First-principles data

r²SCAN+rVV10 run on YPtTiTe5 (space group P21/m, no. 11) finished: calculated density = 7.12 g/cm³, E_compound − E_competing phases = 81 meV/atom, crystal binding energy relative to isolated atoms = 4.38 eV atom⁻¹, total DOS at the Fermi energy = 0.29 per eV per atom
DFT (r2SCAN) run on stannite-type silver zinc tin sulfide finished: total magnetic moment per atom = 0.00 μB/atom
r²SCAN+rVV10 run on MnTeCl6 (space group Pnn2, no. 34) finished: shear modulus G = 15 GPa, modulus of elasticity = 38 GPa
DFT (r2SCAN) run on Ag2GaBO4 (space group Cmc21, no. 36) finished: ΔEf = -1.47 eV atom⁻¹
r²SCAN+rVV10 run on TiRu2P3 (space group Pnma, no. 62), spin-restricted finished: ΔEf = -0.81 eV atom⁻¹
the RPA on the spins' coupling (on r²SCAN+U's orbitals) run on Fe8O9(OH)6 (space group C2, no. 5) finished: E_AFM − EFM (RPA) = -183 meV per magnetic atom
r²SCAN+U run on Ba2FeCrO5 (space group Pmma, no. 51) finished: maximum on-site magnetic moment = 3.56 Bohr magnetons, net magnetization = 0.00 T, FM stabilisation energy against the most favourable competing order = -182 meV per magnetic atom
r²SCAN+rVV10 run on Sc2Sn2O5 (space group C2/c, no. 15) finished: calculated band gap = 2.87 eV
r²SCAN+U run on BaNi(SeO4)2 (space group R-3, no. 148) finished: calculated density = 4.90 g/cm³, E_compound − E_competing phases = 21 meV/atom
r²SCAN+U run on Co2TaO5 (space group P-1) finished: mean atomic volume = 10.9 Å³/atom
DFT (r2SCAN) run on Zr4CoPd4Pb4 (space group P-43m, no. 215) finished: mean atomic volume = 21.0 Å³/atom
r²SCAN+DMFT at 600 K with a fixed double counting, paramagnetic run on Fe3CoAl4 (space group I4/mmm, no. 139), double counting: fixed, bands: r2scan, kelvin: 600 finished: band gap of the paramagnetic state from DMFT = 0.0 eV, largest long-time local moment (z component, paramagnetic DMFT) = 0.63 Bohr magnetons, largest instantaneous local magnetic moment along one axis from DMFT = 1.71 Bohr magnetons
DFT (r2SCAN) run on Mn3SiO8 (space group C2/m, no. 12) finished: bulk elastic modulus = 267 GPa
DFT (r2SCAN) run on LiIn2RuO6 (space group R3, no. 146) finished: bulk elastic modulus = 142 GPa
DFT (r2SCAN) run on WNi3Cu2 (space group P21/m) finished: mean atomic volume = 11.6 Å³/atom
DFT (r2SCAN) run on YFe5P3 (space group Pnma), (100) surface finished: surface energy γ = 1.71 J/m²
r²SCAN+rVV10 run on Ir3BSb (space group P21/m, no. 11) finished: mean atomic volume = 15.3 Å³/atom
DFT (r2SCAN) run on RbTiTe2 (space group C2/c) finished: bulk elastic modulus = 13 GPa
DFT (r2SCAN) run on chromium (Cr) (space group Pm-3n, no. 223), spin-restricted finished: calculated density = 7.54 g/cm³, crystal binding energy relative to isolated atoms = 3.13 eV atom⁻¹, total DOS at the Fermi energy = 0.457 per eV per atom; vs experimental value: Cr (Cr3Si type, Pm-3n): density 7.152 g/cm³; Cr (Im-3m): cohesive energy 4.1 eV per atom (sublimation energy)
r²SCAN+rVV10 run on Ti3CTe (space group I4/mcm, no. 140) finished: mean atomic volume = 15.3 Å³/atom
SCAN run on WTc2O7 (space group I-4m2, no. 119) finished: calculated density = 6.43 g/cm³, total DOS at the Fermi energy = 0.60 per eV per atom
r²SCAN+rVV10 run on CdSn2As2 (space group C2) finished: ΔEf = -0.13 eV atom⁻¹
DFT (r2SCAN) run on Ni4Pd4Cu (space group I4/mmm) (remark: the magnetic order is undecided) finished: maximum on-site magnetic moment = 0.91 Bohr magnetons, net magnetization = 0.00 T, magnitude of the spin polarisation P at the Fermi energy = 0.00 %, FM stabilisation energy against the most favourable competing order = 0.0 meV per magnetic atom
DFT (r2SCAN) run on BaVO3 (space group R-3m, no. 166) finished: calculated density = 5.94 g/cm³, E_compound − E_competing phases = 59 meV/atom, crystal binding energy relative to isolated atoms = 6.02 eV atom⁻¹, total DOS at the Fermi energy = 0.16 per eV per atom
DFT (r2SCAN) run on Cr3Ru13Si16 (space group R3) finished: shear modulus G = 117 GPa, modulus of elasticity = 296 GPa
r²SCAN+U run on BaCr2RuO6 (space group Ama2, no. 40) finished: calculated density = 5.12 g/cm³, E_compound − E_competing phases = 40 meV/atom
r²SCAN+rVV10 run on Na3CdBiO (space group Cmcm, no. 63) finished: total magnetic moment per atom = 0.00 μB/atom
r²SCAN+U run on CrVO3 (space group R3c, no. 161) finished: calculated density = 5.05 g/cm³
hybrid DFT (HSE06) run on Cs2HgPb (space group Cmcm, no. 63) finished: calculated direct band gap = 0.37 eV, calculated band gap including spin-orbit coupling = 0.52 eV
r²SCAN+rVV10 run on HfInBiSe (space group Cm, no. 8) finished: ΔEf = -0.65 eV atom⁻¹
r²SCAN+U run on Mg10Mn9FeGe10O40 (space group R-3m, no. 166) (remark: the magnetic order is undecided) finished: maximum on-site magnetic moment = 4.20 Bohr magnetons, net magnetization = 0.00 T
r²SCAN+rVV10 run on Sb2F7 (space group P21/m) finished: calculated density = 4.70 g/cm³, E_compound − E_competing phases = -11 meV/atom, crystal binding energy relative to isolated atoms = 3.83 eV atom⁻¹